At the rev-vdW-DF2 level, a (001) slab of Au₃Sn₂Ge₂ (gold tin germanide) (No. 12) (d_slab = 18.7 Å) shows a DOS near EF (about ±0.2 eV) of 0.382 states/eV per atom.
At the HSE06 level, the (100) surface of MnPdP (P4/nmm) (9.1 Å film) shows a vacuum work function of 4.31 eV.
At the PBEsol level, a neutral Ag vacancy in rock-salt AgBr (Fm-3m) (32-atom cell, Br-rich) shows an energy of formation of -0.71 eV.
At the LDA level, neutral V_Zr in ZrCu₂Zn intermetallic (No. 225) (supercell size: 32 atoms, reference: pure elements) (remark: doubtful: it includes the strain energy of another functional's geometry) shows an energy of formation of 2.55 eV.
According to r²SCAN, TiNbCo2Al10 (I4/mmm) has a density of 4.154 g/cc, a mean nearest-neighbour distance of 2.514 Å, a lattice constant a of 5.702 Å, a c lattice constant of 13.00 Å, a Nb–neighbour distance averaged over the 12 closest atoms of 2.824 Å and a Ti–neighbour distance averaged over the 12 closest atoms of 2.818 Å.
At the r²SCAN level, Cd substituting for Pd in La2CoPdC (P4/mmm) (1 in 6) shows an energy of substitution of 0.86 eV.
At the r2SCAN+D3(BJ) level, a sheet of WVS4 (Cm) (2 layers) shows an energy of cleavage of 0.52 J m-2.
At the r²SCAN level, a (10-10) film of SrMgGa4 (about 12 Å thick (on the ordered crystal's own axes), with Pb for the outermost Ga) (remark: doubtful) shows a DOS near EF (about ±0.2 eV) of 0.376 states/eV per atom.
At the SG4 level, a (110) slab of Zr₅Rh₄Cu intermetallic (No. 123) (d_slab = 9.3 Å) shows a vacuum work function of 3.73 eV.
According to MACE-MPA-0 (machine-learned potential), ordered CdHf₀.₅Ti₀.₅O₃ (No. 146) has a G_VRH of 40.84 GPa, a Young's modulus (Voigt–Reuss–Hill average) of 111.3 GPa, a highest phonon frequency at q = 0 for the cell used in the calculation of 634.6 cm^-1, an isotropic Poisson ratio (VRH) of 0.363, an isotropic aggregate VP of 5.197 km s⁻¹ and an isotropic aggregate VS of 2.409 km s⁻¹.
According to r2SCAN+D3(BJ)-ATM, Cd_Al (4-fold site) in Ca₂Al₂O₅ (calcium aluminum oxide) (No. 46) (substitution level 1/8) (remark: doubtful: the moment doesn't fit the electron count, so bands are partly filled on this k-mesh) has a total magnetization of the cell of 0.778 μB and a maximum site-projected spin moment of 0.157 μB.
According to PBEsol+D3, Cs4AgAuBi2 (C2/m) has a mean atomic volume of 39.4 Å³ per atom.
According to rMS-RPBEl, AlB2-type YB₂ (No. 191) has a DOS near EF (about ±0.4 eV) of 0.316 states/eV per atom.
At the HSE06 level, neutral V_Cr in Ca₂CrTaO₆ (calcium chromium tantalum oxide) (No. 12) (supercell size: 40 atoms) (remark: not the ground state) shows a total magnetization of the cell of 6 μB and a maximum site-projected spin moment of 1.833 μB.
According to HISS, a (0001) slab of Co₃Ga₂Al₂ intermetallic (No. 166) (d_slab = 12.8 Å) has a DOS near EF (about ±0.2 eV) of 0.562 states/eV per atom.
According to PBEsol, CaPd₂PAs (No. 107) has an incompressibility of 112 GPa.